DFT results

Q: What does MACE-MPA-0 (machine-learned potential) give for WMn (space group Cmmm) (+2.25% shear strain between [100] and [001])?
A: The energy difference ΔE with respect to the unstrained lattice is 2.572 meV/atom and the τ is 2.624 GPa.

Task: estimate the PBE result for ferroelectric lithium metaniobate (space group R3c, rhombohedral) (under biaxial strain of +1.2% in the (11-20) plane).
Answer: energy difference ΔE with respect to the unstrained lattice 1.910 meV/atom and average of the two in-plane principal stresses (tension taken as positive) 2.487 GPa

Q: What does CHGNet 0.3.0 (machine-learned potential) give for LaPd2Si2 (space group I4/mmm) (+0.75% biaxial strain in the (001) plane)?
A: The energy difference ΔE with respect to the unstrained lattice is 0.677 meV/atom and the average of the two in-plane principal stresses (tension taken as positive) is 0.721 GPa.

Q: What does SevenNet-0 (machine-learned potential) give for CoNiB (space group Fmmm, orthorhombic) (-3.6% equibiaxial strain in (100), other strain components zero)?
A: The energy difference ΔE with respect to the unstrained lattice is 43.26 meV/atom and the average of the two in-plane principal stresses (tension taken as positive) is -24.16 GPa.

Task: estimate the PET-MAD-S 1.6+D3(BJ) (machine-learned potential) result for hexagonal lanthanum sesquioxide (under biaxial strain of -3% in the (0001) plane).
Answer: energy difference ΔE with respect to the unstrained lattice 23.20 meV/atom and average of the two in-plane principal stresses (tension taken as positive) -8.062 GPa

Task: estimate the WC result for LiAlS2 (space group P3m1) (+3% biaxial strain in the (0001) plane).
Answer: energy difference ΔE with respect to the unstrained lattice 10.58 meV/atom and average of the two in-plane principal stresses (tension taken as positive) 2.927 GPa

Task: estimate the optB88-vdW result for WTeMo2O12 (space group Cm, monoclinic) (under biaxial strain of -1% in the (001) plane).
Answer: energy difference ΔE with respect to the unstrained lattice 3.013 meV/atom and average of the two in-plane principal stresses (tension taken as positive) -3.430 GPa

Task: estimate the PET-MAD-S 1.6 (machine-learned potential) result for Au4Pb2P3Sb (space group Cm, monoclinic) (+2% [100] uniaxial strain, lateral dimensions fixed).
Answer: energy difference ΔE with respect to the unstrained lattice 4.081 meV/atom and σ (uniaxial, tension positive) 2.723 GPa

Q: What does PBEsol give for Ba2ZrTiO6 (space group Fm-3m, cubic) (under biaxial strain of +1% in the (001) plane)?
A: The energy difference ΔE with respect to the unstrained lattice is 2.932 meV/atom and the average of the two in-plane principal stresses (tension taken as positive) is 3.386 GPa.

Task: estimate the PBEsol result for Ba2GaTaO6 (space group P4/mmm, tetragonal) (under biaxial strain of +1.2% in the (100) plane).
Answer: energy difference ΔE with respect to the unstrained lattice 3.552 meV/atom and average of the two in-plane principal stresses (tension taken as positive) 3.514 GPa

Task: estimate the GFN1-xTB (tight binding) result for wurtzite InP (space group P63mc) (-1% biaxial strain in the (0001) plane).
Answer: energy difference ΔE with respect to the unstrained lattice 2.126 meV/atom and average of the two in-plane principal stresses (tension taken as positive) -1.289 GPa

Task: estimate the EAM (force field) result for Fe2CoNi (space group Pmmm, orthorhombic) (under biaxial strain of +1% in the (001) plane).
Answer: energy difference ΔE with respect to the unstrained lattice 1.966 meV/atom and average of the two in-plane principal stresses (tension taken as positive) 2.725 GPa

Task: estimate the r²SCAN result for SbBiN2O (space group Cc, monoclinic) (+1.8% shear, axes [010] and [001]).
Answer: energy difference ΔE with respect to the unstrained lattice 0.662 meV/atom and τ 0.707 GPa

Q: What does SevenNet-0 (machine-learned potential) give for YScTa2O8 (space group P2) (+1.5% biaxial strain in the (001) plane, other dimensions held)?
A: The energy difference ΔE with respect to the unstrained lattice is 5.843 meV/atom and the average of the two in-plane principal stresses (tension taken as positive) is 4.811 GPa.

Q: What does PET-OMAD-S+D3(BJ) (machine-learned potential) give for WMo2S6 (space group P3m1, trigonal) (under uniaxial strain of -2% in the [11-20] direction)?
A: The energy difference ΔE with respect to the unstrained lattice is 5.002 meV/atom and the σ (uniaxial, tension positive) is -4.941 GPa.

Q: What does optB88-vdW give for Sn3PbSe2Te2 (space group I4/mmm) (+1.5% biaxial strain in the (001) plane)?
A: The energy difference ΔE with respect to the unstrained lattice is 5.201 meV/atom and the average of the two in-plane principal stresses (tension taken as positive) is 1.710 GPa.